Simulation summary

| formula | space group | system | theory | remark | result |
|---|---|---|---|---|---|
| monoclinic HfO2 | P21/c | tantalum-for-hafnium substitution (TaHf), charge 0, spin 1/2, about C1 symmetry, nucleus: O with 2 Hf at 2.04 to 2.14 Å and 1 Ta at 2.05 Å, 2.05 Å from the atom with the most spin | r2SCAN on HSE06 geometries | - | Voronoi spin population of the atom 0.034 electrons |
| diamond cubic Si | Fd-3m | Ge on Si's site next to interstitial Fe, charge +1, spin 3/2, about Cs symmetry, nucleus: Fe with 9 Si at 2.41 to 2.79 Å and 1 Ge at 2.83 Å, part of the defect and with the most spin | HSE06 | - | Voronoi spin population of the atom 2.773 electrons; PAW-sphere s spin population of the atom 0.016 electrons; atomic p spin population ρp (PAW sphere) 0.016 electrons; Nd↑ − Nd↓ in the atom's PAW sphere 2.705 electrons |
| 4H-SiC | - | carbon-boron pair (C_i–B_C), 4H polytype, charge 0, spin 1/2, on the quasi-cubic site of C, about Cs symmetry, nucleus: Si with 3 C at 1.86 to 1.87 Å and 1 B at 1.87 Å, 2.88 Å from the atom with the most spin | r2SCAN on HSE06 geometries | this charge is never the stable one | Voronoi spin population of the atom 0.063 electrons |
| beta-Si3N4 | P63/m | gold-for-silicon substitution (AuSi), charge +1, spin 1, about C1 symmetry, nucleus: Si with 4 N at 1.70 to 1.77 Å, 1.77 Å from the atom with the most spin | r2SCAN on HSE06 geometries | - | Voronoi spin population of the atom 0.001 electrons |